DFT results

With r2SCAN+rVV10, we obtain for a (101)-oriented surface of SnTe (Pnma) (top layer Sn, then Sn, from the bulk band edges) a conduction band minimum below the vacuum level of 4.13 eV. Experimentally, SnTe (Fm-3m) has an electron affinity of 4.2 eV (8e+20 carriers per cm³, from Al-Al2O3-SnTe junction, tunnelling).
With HSE06, we obtain for the (100) surface of Cs2KFeF6 (Fm-3m) (ending in F over 2 Cs, from the bulk band edges) a conduction band minimum below the vacuum level of 1.96 eV.
Calculations on a (110)-oriented surface of CuSi2P3 (Cc) (top layer P, then Si and P, from the bulk band edges) with r2SCAN yield a conduction band minimum below the vacuum level of 4.81 eV.
With r2SCAN, we obtain for a (100)-oriented surface of Hf2Pd2InSb (I-42d) (top layer a half layer of Pd, then Hf2InSb, from the bulk band edges) a conduction band minimum below the vacuum level of 3.79 eV.
With r2SCAN+rVV10, we obtain for a (40-1)-oriented surface of Sn2TeSe6 (C2/m) (top layer Se, then Sn, from the bulk band edges) a conduction band minimum below the vacuum level of 5.29 eV.
Calculations on the (101) surface of C20H32CdN4O6S2 (P-1) (ending in O (out of OH2S) over H, H (out of CH3), CH2 (out of CH3), H2S (out of OH2S) and N, from the bulk band edges) with r2SCAN+rVV10 yield a conduction band minimum below the vacuum level of 3.14 eV.
Calculations on a (001)-oriented surface of AgPdGaO4 (Imma) (top layer a half layer of Ag, then 2 O, from the bulk band edges) with r2SCAN yield a conduction band minimum below the vacuum level of 4.92 eV.
With r2SCAN, we obtain for a (31-1)-oriented surface of Ca2NiRuO6 (C2/m) (top layer a half layer of O, then a half layer of O and O, from the bulk band edges) a conduction band minimum below the vacuum level of 5.71 eV.
Calculations on a (103)-oriented surface of Ba2SrO3 (Immm) (top layer O, then Ba2SrO, from the bulk band edges) with r2SCAN yield a conduction band minimum below the vacuum level of 0.77 eV.
With HSE06, we obtain for the (112) surface of Rb3Mn2Cl7 (I4/mmm) (ending in half a plane of Cl over Cl, Rb, half a plane of Cl and Mn, from the bulk band edges) a conduction band minimum below the vacuum level of 2.09 eV.
With HSE06, we obtain for a (10-10)-oriented surface of Zr2N2Se (P63/mmc) (top layer a half layer of Se, then ZrN, from the bulk band edges) a conduction band minimum below the vacuum level of 4.43 eV.
Calculations on a (001)-oriented surface of chalcopyrite MgSiAs2 (top layer a half layer of As, then MgSi, from the bulk band edges) with r2SCAN yield a conduction band minimum below the vacuum level of 4.02 eV.
With r2SCAN, we obtain for a (010)-oriented surface of La3InO6 (Cmc21) (top layer 2 O, then O and In, from the bulk band edges) a conduction band minimum below the vacuum level of 2.95 eV.
Calculations on a (111)-oriented surface of TiFeRhAl (F-43m) (top layer Fe, then Al, from the bulk band edges) with r2SCAN yield a conduction band minimum below the vacuum level of 3.66 eV.
Calculations on a (001)-oriented surface of La11Y5O24 (C2) (top layer LaO2, then Y2O2, LaO2 and LaO2, from the bulk band edges) with HSE06 yield a conduction band minimum below the vacuum level of 0.79 eV.
Calculations on a (10-12)-oriented surface of Ba3Hf2TiO9 (P-3m1) (top layer a half layer of O, then Ba3Hf2TiO3, from the bulk band edges) with HSE06 yield a conduction band minimum below the vacuum level of 1.56 eV.
With r2SCAN, we obtain for a (021)-oriented surface of PtSnSe (Pca21) (top layer a half layer of Se, then Pt, from the bulk band edges) a conduction band minimum below the vacuum level of 4.93 eV.
Calculations on a (001)-oriented surface of N-Nb2O5 (top layer 3 O, then O, 3 O and 4 Nb, from the bulk band edges) with HSE06 yield a conduction band minimum below the vacuum level of 4.06 eV. When Nb2O5 (phase not stated) is measured, the electron affinity is 4.25 eV.
With HSE06, we obtain for a (121)-oriented surface of In2Cr3F8 (P-1) (top layer 4 F, then InCr, from the bulk band edges) a conduction band minimum below the vacuum level of 2.56 eV.
With r2SCAN+rVV10, we obtain for a (10-14)-oriented surface of RbGdS2 (R-3m) (top layer S, then RbGd, from the bulk band edges) a conduction band minimum below the vacuum level of 2.26 eV.
Calculations on the (10-1) surface of Y2AlCrO6 (P21/c) (ending in 2 O over O, from the bulk band edges) with r2SCAN+U yield a conduction band minimum below the vacuum level of 1.83 eV.
Calculations on a (010)-oriented surface of RbAuUSe3 (Cmcm) (top layer a half layer of Rb, then 2 Se, from the bulk band edges) with r2SCAN+rVV10 yield a conduction band minimum below the vacuum level of 1.94 eV.
With HSE06, we obtain for a (010)-oriented surface of Cu2ZnGeSe2S2 (Fmm2) (top layer Cu2Se2, then ZnGeS2, from the bulk band edges) a conduction band minimum below the vacuum level of 4.72 eV.
With r2SCAN+rVV10, we obtain for a (1-11)-oriented surface of NaP15 (P-1) (top layer 3 P, then 3 P and 3 P, from the bulk band edges) a conduction band minimum below the vacuum level of 4.06 eV.
With r2SCAN, we obtain for a (10-10)-oriented surface of La3AlTiS7 (P63) (top layer S, then S and La, from the bulk band edges) a conduction band minimum below the vacuum level of 4.04 eV.
With r2SCAN+rVV10, we obtain for a (100)-oriented surface of PtB2S4O16 (P-1) (top layer O, then SO2, from the bulk band edges) a conduction band minimum below the vacuum level of 4.73 eV.
With r2SCAN, we obtain for a (20-3)-oriented surface of PtSi3P2 (P1) (top layer PtSi2P, then SiP, from the bulk band edges) a conduction band minimum below the vacuum level of 4.47 eV.
Calculations on a (010)-oriented surface of MgZn3O4 (Cm) (top layer MgZn3O4, then MgZn3O4, from the bulk band edges) with HSE06 yield a conduction band minimum below the vacuum level of 3.73 eV.
Calculations on a (103)-oriented surface of Sr2Cu2CoO2Se2 (I4/mmm) (top layer SrCu, then OSe2, from the bulk band edges) with r2SCAN yield a conduction band minimum below the vacuum level of 1.95 eV.
Calculations on the (0001) surface of YF3 (P-3c1) (ending in 3 F over F, from the bulk band edges) with r2SCAN yield a conduction band minimum below the vacuum level of 1.01 eV.
With HSE06, we obtain for a (0001)-oriented surface of VFe4AlSi2 (R-3m) (top layer a half layer of Fe, then Al, from the bulk band edges) a conduction band minimum below the vacuum level of 3.20 eV.
Calculations on a (112)-oriented surface of CuNiCr2O8 (C2/m) (top layer O, then 2 O, from the bulk band edges) with HSE06 yield a conduction band minimum below the vacuum level of 5.85 eV.